Computed values

When the reaction SiCl* → Cl* + Si* on Si-terminated TaSi2(10-12) is calculated with rev-vdW-DF2 (remark: DFT didn't follow the whole path), the Si-Cl separation at the saddle point for the dissociating bond is 2.25 angstrom, the absolute value of the transition-state imaginary frequency, frozen slab is 31 cm^-1, the net Bader charge of the adsorbate at the transition state is -0.48 e and the ZPE correction to Ea,fwd is -0.02 eV.
We ran HSE06 hybrid DFT on an As dangling bond (backed by two Ga and one As) near the interface of Al2O3 on As-terminated GaAs(001) (1.2 Å into the GaAs from interface 1, the upper As-terminated (001) face of GaAs against Al2O3, total charge +1, reaction: As-H + H in a bond of the channel → bare As + H2) (remark: one path at one site in one model; a route with other bond changes is lower; the bonds that change differ from those named; an end point may not be fully relaxed; not checked against measurements) and found that its activated-complex energy relative to an isolated uncharged dangling bond, H2 in vacuum and a hole at the GaAs valence-band top is 1.59 eV.